Simulation summary

Crystal, Symmetry, Case, Theory, Remark, Result
RbO3Cl, R3m, -, PBE+D3(BJ), -, calculated band gap 5.33 eV
Cd4SeTe3, No. 25, -, PET-OMAD-S+D3(BJ) (machine-learned potential), -, volume 31.4 Å³/atom
MoCrN2, No. 166, -, PET-OMat-S (machine-learned potential), not the ground state, volume 9.4 Å³/atom
Fe3Li2TeO8, No. 186, -, GGA-PBE, -, spin polarisation near the Fermi level -35.03 %; largest spin moment on one atom 3.745 μB
CoFe7, No. 229, +2.4% biaxial (001) strain at constant perpendicular cell length, EAM (force field), -, "energy relative to the unstrained cell 15.17 meV/atom; mean in-plane stress, positive in tension 8.290 GPa"
Mg4TeSe3, No. 160, -, GGA-PBEsol, -, volume 27.8 Å³/atom
Zn3HgPbS5, No. 160, -, DFT-LDA, doubtful: it includes the strain energy of another functional's geometry, formation energy -0.59 eV/atom
ZrHf3O8, No. 1, -, GGA-PBE, -, lowest optical phonon at the zone centre (negative if imaginary) 114.6 cm⁻¹
CoTiPr2O6, No. 225, -, SevenNet-l3i5 (machine-learned potential), -, shear modulus (Hill average) 38.46 GPa; Young's modulus (Hill average) 105.5 GPa; elastic constant C11 178.7 GPa; elastic constant C12 116.9 GPa; elastic constant C44 44.55 GPa; Poisson's ratio (Hill average) 0.372
HfSiC2, No. 160, -, PW91, doubtful, mean electron effective mass 0.62 m_e
HfS2, -, sheet, GGA-PBE, -, electron affinity 5.09 eV
MnCuLi4O4, No. 10, -, HSE03, -, net magnetic moment 0.40 μB/atom
PbSb2Te4, -, free-standing 2D crystal, r2SCAN meta-GGA, -, ionization energy 5.15 eV
VCr2Te4, No. 12, -3% biaxial (001) strain at constant perpendicular cell length, GGA-PBEsol, -, calculated band gap 0.00 eV
BiKTe2, No. 166, -, DFT-LDA, -, mean electron effective mass 0.13 m_e
SnGe, No. 166, uniaxially strained by +0.75% along [11-20], PBE+rVV10L, -, density of states within about 0.2 eV of the Fermi level 0.063 states/eV per atom